DFT results

Q: What does rev-vdW-DF2 give for the reaction Ni(Me-amd)* + H* → Ni* + HMe-amd* on Ni/Si-terminated NiSi(111) (HMe-amd: N,N'-dimethylacetamidine, Me-amd: N,N'-dimethylacetamidinate) (remark: the saddle is only one stage's, and another may be higher; DFT didn't follow the whole path)?
A: The dTS(Ni-N), breaking bond is 1.98 Å, the N-H separation at the saddle point for the nascent bond is 1.39 Å, the modulus of the imaginary harmonic frequency of the transition structure on a rigid slab is 1084 cm-1, the q_Bader(ads) at the TS is -0.60 e and the ZPE correction to Ea,fwd is -0.04 eV.

Q: What does rev-vdW-DF2 give for the reaction Ni(Me-amd)* + H* → Ni* + HMe-amd* on Ni(111) (HMe-amd: N,N'-dimethylacetamidine, Me-amd: N,N'-dimethylacetamidinate)?
A: The dTS(Ni-N), breaking bond is 3.16 Å, the N-H separation at the saddle point for the nascent bond is 1.40 Å, the modulus of the imaginary harmonic frequency of the transition structure on a rigid slab is 1137 cm-1, the q_Bader(ads) at the TS is -0.24 e and the ZPE correction to Ea,fwd is -0.08 eV.

Q: What does rev-vdW-DF2 give for the reaction Ni(CH3N(CH3)CH2CHN(CH3)CH3)Cl2* → NiCl2* + CH3N(CH3)CH2CHN(CH3)CH3* on Ni-terminated δ-Ni2Si(100) (axes b < a < c) (remark: the barrier may be far too high, as the path may not begin at the reactant's lowest pose)?
A: The dTS(Ni-N), breaking bond is 2.51 Å, the modulus of the imaginary harmonic frequency of the transition structure on a rigid slab is 66 cm-1, the q_Bader(ads) at the TS is -0.71 e and the ZPE correction to Ea,fwd is 0.01 eV.

Task: estimate the rev-vdW-DF2 result for the reaction Ni(iPr-amd)2* + H* → Ni(iPr-amd)* + HiPr-amd* on Al/Ni-terminated NiAl(110) (HiPr-amd: N,N'-diisopropylacetamidine, iPr-amd: N,N'-diisopropylacetamidinate) (remark: the saddle is only one stage's, and another may be higher; DFT didn't follow the whole path).
Answer: dTS(Ni-N), breaking bond 1.99 Å, N-H separation at the saddle point for the nascent bond 1.46 Å, modulus of the imaginary harmonic frequency of the transition structure on a rigid slab 1149 cm-1, q_Bader(ads) at the TS -0.69 e and ZPE correction to Ea,fwd -0.03 eV